WC gives TiSi$_{3}$C$_{4}$ [P3m1, #156] a computed band gap of 1.0 eV.

DFT-r2SCAN predicts that GaZn$_{2}$AgO$_{4}$ [I$\bar{4}$2m, #121] has a computed band gap of 0.4 eV.

DFT-HSE06 predicts that V$_{4}$MoZr [F$\bar{4}$3m, #216] has a computed band gap of 0.0 eV.

mBEEF gives BiLi$_{3}$S$_{4}$ [I$\bar{4}$2m, #121] a computed band gap of 1.4 eV.

As measured, Mg0.5Zn0.5O (alloy) has a band gap of 4.5 eV (film). DFT-r2SCAN predicts that ordered Mg$_{0.5}$Zn$_{0.5}$O [Pmmn, #59] (pressurized to 4 GPa) has a computed band gap of 3.2 eV.

HSEsol predicts that alpha-VIr [Cmmm] (-1% uniaxial strain along [100]) has a computed band gap of 0.0 eV.

sX-LDA predicts that Al$_{2}$CuPd [Fm$\bar{3}$m, #225] has a computed band gap of 0.0 eV.

DFT-HSE06 gives Mo$_{2}$Ge [I4/mmm, #139] a computed band gap of 0.0 eV.

DFT-PBEsol gives AlV$_{6}$Ge [Pm$\bar{3}$, #200] a computed band gap of 0.0 eV.

MS0 gives ThTeF$_{2}$ [Pmmn, #59] a computed band gap of 1.5 eV.

PBE0 gives ZnBeTe$_{2}$ [Pmn2$_{1}$, #31] a computed band gap of 3.4 eV.

DFT-HSE06 gives TlInS [Cmcm] (-0.8% biaxial strain in the (001) plane) a computed band gap of 0.0 eV.

rVV10 gives Hf$_{2}$SiAsTe$_{2}$ [P$\bar{4}$m2, #115] a computed band gap of 0.0 eV.

DFT-HSE06 predicts that CdMgSi$_{2}$As$_{4}$ [I$\bar{4}$, #82] has a computed band gap of 1.9 eV.

DFT-HSE06 gives Al$_{3}$AsSb$_{2}$ [I$\bar{4}$m2, #119] ((001) biaxial strain, ε$_{∥}$ = -3.6%, ε$_{⊥}$ = 0) a computed band gap of 1.5 eV.

DD-r2SCANH gives ordered Al$_{0.5}$In$_{0.5}$O [I4mm, #107] (+2% uniaxial strain parallel to [110]) a computed band gap of 4.2 eV.